Simulation summary

4H-SiC (P63mc), Cl on C's site next to vanadium (V, which isn't a vacancy) on Si's site, 4H polytype, charge 0, spin 1, on the quasi-cubic site of C and the quasi-cubic site of Si, about Cs symmetry, nucleus: Si with 4 C at 1.84 to 1.90 Å, 3.17 Å from the atom with the most spin, mean of 2 alike / DD-PBE0 on HSE06 geometries / Voronoi spin population of the atom 0.007 electrons
elementary step CFO* + * → CO* + F* on Rh(100) / RPBE//rev-vdW-DF2 (remark: the saddle is mainly another motion than the bond's breaking) / transition-state energy relative to the adsorbed reactant 0.21 eV
2H-WSe2 (P63/mmc) with a substitutional Tc_W density of 6.7×10²⁰ cm⁻³ (4.17% of the W sublattice), bulk layered crystal, periodic array of neutral dopants, at the undoped r2SCAN+rVV10 lattice, site symmetry mm2, no spin-orbit coupling / LAK on r2SCAN+rVV10 geometries (remark: not checked against measurements; another form is close in energy, and other methods may prefer it) / Tc d-band center (minority spin, in the conduction band) relative to the valence band maximum 1.52 eV / bottom of the Tc d level in the conduction band in the minority-spin channel, referenced to the valence band maximum 1.40 eV / top of the spin-minority Tc d states lying in the conduction band relative to the valence band maximum 1.73 eV / filling fraction of the minority-spin Tc d level resonant with the conduction band 0.0 % / Tc character of the minority-spin Tc d resonance in the conduction band 31 %
hydroxylated monoclinic HfO2(-111), with 2.3 terminal OH and 2.3 bridging OH per nm², reaction O-H* + Cu(dmap)2 → O-Cu(dmap)* + Hdmap (first ligand exchange; dmap = 1-dimethylamino-2-propoxo), 1.31 nm² cell / r2SCAN+rVV10 (remark: not checked against measurements) / pre-reaction adsorption energy, negative when bound -2.20 eV / ΔE_rxn from the separated reactants to the separated products -0.43 eV / reaction energy for the lowest-energy site found, between separated reactants and separated products -1.39 eV / reaction energy from separated reactants to adsorbed products, before desorption -2.58 eV / E_des of the gaseous product 2.15 eV
La on Al's site near the interface of amorphous Al2O3 on amorphous InGa3Zn2O8, 0.4 Å into the amorphous InGa3Zn2O8 from interface 1, at a site bonded to 5 O / TASK (remark: one site in one model; the glass itself may hold the carrier; includes a wider rearrangement of the stack; involves a charge at which the stack's own anions bond to each other; not converged with the cell's size) / ε(+2/0) − E_VBM, a-InGa3Zn2O8 0.51 eV
am-In2O3, O atom (bonded to 4 In; 2.82 Å from the defect) at interstitial H (charge -1; as a hydroxyl; nearest metals In at 2.5 Å, In at 2.6 Å, In at 2.6 Å, In at 2.7 Å and In at 3.0 Å) / r2SCAN (remark: not checked against measurements; a learned potential made the glass; it may ionize in a larger cell; metals trap two of the electrons, and in HSE06 such forms are almost never as stable as charge +1; includes a lasting rearrangement of the glass; without the cell's charged background, about 0.2 eV higher per unit of positive charge; with the core hole its sign may differ) / initial-state O 1s core-level binding energy shift relative to the O average in the defect-free film 0.09 eV / change in the atom's initial-state O 1s binding energy on introducing the defect 0.11 eV
θ-Al2O3 (C2/m, No. 12), missing aluminum atom (VAl), on the Al site with 4 O neighbours at a mean 1.77 Å, net spin 2 μB at charge -1 and 1 μB at charge -2, in a metastable form at charge -1 / r2SCAN (remark: from an extrapolated curve; such barriers missed their lab check, and real ones can be far lower) / classical hole capture barrier at charge -2 from the configuration coordinate diagram 0.01 eV / Marcus barrier for hole capture in charge state -2 0.00 eV
rutile SnO2 (P42/mnm), Ga on Sn's site, net spin 2 μB at charge +1 and 1 μB at charge 0, in a metastable form at charge 0 / DD-r2SCAN / offset ΔQ of the potential energy curve minima for charge states +1 and 0 3.44 amu^½ Å / maximum atomic displacement between charge states +1 and 0 0.19 angstrom
(V_N + H) near the interface of polar-oriented GaN with overlying SiO2, 3.9 Å into the GaN from interface 1, the Ga face, (0001), of GaN against SiO2 / TASK (remark: one site in one model; a metastable level in HSE06; the same calculation in HSE06 missed its lab check) / defect transition level (+1/0) above E_V of GaN 1.44 eV
rutile TiO2 (P42/mnm), Pd on Ti's site, charge -2, spin 1, about D2h symmetry, nucleus: O with 2 Ti at 1.86 Å and 1 Pd at 2.16 Å, 2.16 Å from the atom with the most spin, mean of 4 alike / HSE06 / p contribution to the site's PAW-sphere spin magnetisation 0.066 electrons
amorphous ternary oxide containing indium and zinc in a mole ratio of 5 to 1, O atom (bonded to 3 In and 1 Zn; to 3 In without the defect; 3.83 Å from the defect) at interstitial H (charge -1; as a hydroxyl; nearest metals In at 2.6 Å, In at 3.0 Å, In at 3.0 Å, In at 3.3 Å and In at 3.3 Å) / LAK on r2SCAN geometries (remark: such values missed their lab check; a learned potential made the glass; the structure isn't a minimum in HSE06; it may ionize in a larger cell; metals trap two of the electrons, and in HSE06 such forms are almost never as stable as charge +1; includes a lasting rearrangement of the glass) / ¹⁷O quadrupolar coupling constant C_Q -2.16 MHz
zinc-blende CdTe (F-43m), As on Te's site, with the pure elements as reservoirs / rev-vdW-DF2 with HSE06 band edges (remark: not checked against measurements) / formation energy (E_F = E_g/2) 1.07 eV / most stable charge state with the Fermi level at midgap -1 e